First-principles data

1. cubic Ba7LaZn4W4O24 (P-43m): r²SCAN shear modulus G 61 GPa, tensile modulus 159 GPa